Computed values

BaHg [Pm-3m, cubic], +2% biaxial strain parallel to (001) / r2SCAN meta-GGA (remark: without LO-TO splitting) / highest optical phonon frequency at Γ: 67 cm-1
IrO2 [P42/mnm, tetragonal], +0.75% biaxial strain parallel to (001) / DFT (PBEsol) / lattice parameter a: 4.518 Å / cell parameter along the c axis: 3.149 Å / calculated density: 11.58 g/cm³ / average nearest-neighbor distance ⟨d_NN⟩: 1.968 Å / shortest Ir nearest-neighbour distance: 1.968 Å / d_max from Ir to its first coordination shell: 1.996 Å; vs measured: unstrained IrO2 (rutile, P42/mnm): a = 4.49, c = 3.14 Å; unstrained IrO2 (tetragonal, P42/mnm): density 11.7 g/cm³ (298 K)
TiVN2 [R-3m, rhombohedral] / PET-OMAD-S (machine-learned potential) / atomic volume: 9 A^3/atom
ordered W0.5Mo0.5N [P-3m1, trigonal], -4.5% [1-100] uniaxial strain / PET-OMat-S (machine-learned potential) / strain energy: 33.02 meV/atom / σ (uniaxial, tension positive): -23.50 GPa
Ba3HfTi2O9 [P4/mmm, tetragonal], shear strain of +4.5% between the [100] and [001] directions / SevenNet-l3i5 (machine-learned potential) / strain energy: 2.526 meV/atom / σ_shear: 4.461 GPa
monoclinic AlNbO4, -0.5% [100] uniaxial strain / DFT (PBE) / strain energy: 0.223 meV/atom / σ (uniaxial, tension positive): -1.056 GPa
LiNbO3 [P21/c, monoclinic], +2% [010] uniaxial strain / DFT (PBEsol) / strain energy: 1.578 meV/atom / σ (uniaxial, tension positive): 2.251 GPa
ordered Cd0.25Mg0.75Te [P-4m2, tetragonal] / DFT (PBEsol) / E_f: -0.7 eV/atom
Fe3Co2Pt [P-3m1, trigonal] / MACE-MPA-0 (machine-learned potential) / K_0: 212 GPa
PbGe [F-43m] / PET-OMat-S (machine-learned potential) / longitudinal wave speed c_L in a polycrystal: 2.988 km s⁻¹ / speed of sound (shear waves, polycrystal): 1.787 km s⁻¹ / Θ_D (elastic): 182.6 K
In4P2NSb [R3m] / MACE-MPA-0 (machine-learned potential) / lowest Γ-point phonon frequency excluding acoustic modes (imaginary reported as negative): 31.10 cm-1
K2NaNb3S9 [P3m1, trigonal] / DFT (PBEsol) (remark: doubtful: the gap is so narrow that the bands may be inverted) / harmonic average of the effective mass of holes over crystal directions: 0.635 m_e
Gd2Co2AlAs [P4mm] / PET-OMat-S (machine-learned potential) (remark: without LO-TO splitting) / highest optical phonon frequency at Γ: 326 cm-1
YTlSSe [R3m, rhombohedral] / DFT (PBE) / computed direct gap E_g,dir: 2.229 eV
InGaAlP3 [P3m1], -3% biaxial strain in the (0001) plane, other dimensions held / PET-OMat-S (machine-learned potential) / strain energy: 23.46 meV/atom / ⟨σ_∥⟩ (tension positive): -5.880 GPa
LiBiTi2O6 [P4/mmm, tetragonal] / DFT (PBE) / E_f: -2.3 eV/atom